Simulation summary

Calculations on the Au(Pt) defect (site 1 of 3) in La2Pt4Al3Si [P-4m2, tetragonal] (site fraction 1/16) with MN15-L yield an average DOS within approximately ±0.4 eV of the Fermi level of 0.584 states/eV per atom.
Calculations on Sb substituting for Zr (6-fold site) in hexagonal ZrO [P-62m] (16.7% Sb) with PBEsol yield an average DOS within approximately ±0.4 eV of the Fermi level of 0.298 states/eV per atom.
Calculations on the Bi(Pd) defect (4-fold site) in Co3Pd2CuSe8 [R3m, rhombohedral] (site fraction 1/4) with r²SCAN yield an average DOS within approximately ±0.4 eV of the Fermi level of 0.390 states/eV per atom.
With LDA, we obtain for Nb2WSi2 [P4/mbm, tetragonal] an average DOS within approximately ±0.4 eV of the Fermi level of 0.583 states/eV per atom.
With r²SCAN+D3(BJ), we obtain for the Sb(Ru) defect in Ba3ZrRu2O9 [P63/mmc, hexagonal] (site fraction 1/4) an average DOS within approximately ±0.4 eV of the Fermi level of 0.410 states/eV per atom.
Calculations on PdAu5InSb [Amm2, orthorhombic] with MS1 yield an average DOS within approximately ±0.4 eV of the Fermi level of 0.324 states/eV per atom and a mixing enthalpy with respect to P-6m2 Pd6InSb and P-6m2 Au6InSb of -16.95 meV per atom.
With HSE06, we obtain for YbAgSe2 [P212121, orthorhombic] an average DOS within approximately ±0.4 eV of the Fermi level of 0.670 states/eV per atom.
With LDA, we obtain for the Ge(Bi) defect in Ca5Bi3 [P63/mcm, hexagonal] (site fraction 1/12) an average DOS within approximately ±0.4 eV of the Fermi level of 0.322 states/eV per atom.
With WC, we obtain for the Ag(Ru) defect (site 3 of 4) in Ru7Rh2Pt [P-6m2, hexagonal] (14.3% Ag doping) an average DOS within approximately ±0.4 eV of the Fermi level of 1.033 states/eV per atom.
Calculations on FeNb2Te5S [Cm, monoclinic] with rVV10 yield an average DOS within approximately ±0.4 eV of the Fermi level of 0.529 states/eV per atom, a DOS spin polarization near EF of -29.54 % and a maximum site-projected spin moment of 2.365 μ_B.
Calculations on PdAgF6 [P-1, triclinic] with r²SCAN+rVV10 (remark: doubtful: the average over energy may be far from the value at the Fermi level itself, and can even change the other way) yield an average DOS within approximately ±0.4 eV of the Fermi level of 0.475 states/eV per atom.
With vdW-DF2, we obtain for the Sn(i)[0] defect in SiSn [P2/m, monoclinic] (24-atom supercell) an average DOS within approximately ±0.4 eV of the Fermi level of 0.368 states/eV per atom.
Calculations on the I(Se) defect (site 3 of 3) in a sheet of VPtSe3Te (8.33% I doping) with PBEsol yield an average DOS within approximately ±0.4 eV of the Fermi level of 0.449 states/eV per atom, a DOS spin polarization near EF of 29.58 %, a net magnetic moment of the simulation cell (spin only) of 2.893 μ_B and a maximum site-projected spin moment of 0.879 μ_B.
With HSE06, we obtain for Hf9In2Ga25 [Imm2] (middle pair) an average DOS within approximately ±0.4 eV of the Fermi level of 0.217 states/eV per atom.
With optB86b-vdW, we obtain for YScAlIn3Te6 [C2, monoclinic] an average DOS within approximately ±0.4 eV of the Fermi level of 0.220 states/eV per atom.
With r²SCAN, we obtain for the V(Zr)[0] defect (site 2 of 4) in Hf3Zr4CN6 [P1, triclinic] (28-atom supercell) an average DOS within approximately ±0.4 eV of the Fermi level of 0.248 states/eV per atom.
Calculations on the Ru(Cr) defect in TaCr2 [Fd-3m, cubic] (site fraction 1/16) with HSE06 yield an average DOS within approximately ±0.4 eV of the Fermi level of 0.701 states/eV per atom.
With AM05, we obtain for the Ge(Tl) defect in Li3Tl [Fm-3m, cubic] (site fraction 1/8) an average DOS within approximately ±0.4 eV of the Fermi level of 0.377 states/eV per atom.
With HSE06, we obtain for Ca2PtAuN [P4/mmm] an average DOS within approximately ±0.4 eV of the Fermi level of 0.370 states/eV per atom.
Calculations on VW4Si10 [Fmmm, orthorhombic] with r²SCAN+SOC yield an average DOS within approximately ±0.4 eV of the Fermi level of 0.217 states/eV per atom.
With PBEsol, we obtain for Ni9Ga3B2C [P-3m1, trigonal] an average DOS within approximately ±0.4 eV of the Fermi level of 0.555 states/eV per atom.
Calculations on the Nb(W)[0] defect in Nb4WC2N3 [P-6m2, hexagonal] (40-atom supercell) with TM yield an average DOS within approximately ±0.4 eV of the Fermi level of 0.340 states/eV per atom.
Calculations on the Au(Fe) defect (next to 8 Al and 4 Fe) in Fe3Al4 [C2/m, monoclinic] (11.1% Au doping) with r²SCAN yield an average DOS within approximately ±0.4 eV of the Fermi level of 0.377 states/eV per atom, a DOS spin polarization near EF of -35.47 %, a net magnetic moment of the simulation cell (spin only) of 15.22 μ_B and a maximum site-projected spin moment of 2.229 μ_B.
Calculations on ZrTaSeTe3 [P3m1] with rMS-RPBEl yield an average DOS within approximately ±0.4 eV of the Fermi level of 0.425 states/eV per atom.